Simulation summary

[MACE-MPA-0 (machine-learned potential)] Sr2LaTaN4 (space group C2/m, monoclinic): atomic volume = 15.8 Å^3/atom
[GGA-PBE] fluorite-type PtSn2: density = 10.22 g/cm^3, mean nearest-neighbour distance = 2.837 Å, a-axis lattice constant = 6.551 Å, mean distance between the tin site and the 4 closest atoms = 2.837 Å [measured: a = 6.425 Å (fluorite type)]
[r²SCAN] NaTl2FeF6 (space group Fm-3m, cubic): largest atomic spin magnetic moment = 4.280 Bohr magnetons
[GGA-PBEsol] Cd5HgS3Se3 (space group P3m1, trigonal): lowest zone-center optical phonon frequency (negative if imaginary) = 17.88 cm^-1
[rSCAN] SnSb2S2Te2, ultrathin sheet (remark: doubtful): E_vac − E_CBM = 4.92 eV
[GGA-PBEsol] RhAl5 (space group Amm2), -1.5% uniaxial strain along [010]: longest Al bond length in the first coordination shell = 2.918 Å, ⟨ε⊥⟩ = 0.401 %
[HSE] TiSi3O8 (space group C2), on the lattice of GeSi3O8: calculated band gap Eg = 6.21 eV
[rSCAN] KSrAl7Ge (space group P4mm, tetragonal) (remark: doubtful): electronic DOS in a window of about ±0.2 eV centered on the Fermi energy = 0.271 states/eV per atom
[r²SCAN] VSn3S7Se (space group P3m1): magnetization M = 0.09 μB per atom
[GGA-PBEsol] WMoO6 (space group P21), +2% uniaxial strain along [100] (remark: doubtful): me* = 0.42 mₑ
[MACE-MPA-0 (machine-learned potential)] AuAl (space group Pm-3m, cubic): atomic volume = 16.7 Å^3/atom
[GGA-PBE] Re5As4 (space group I4/m, tetragonal): atomic volume = 17.0 Å^3/atom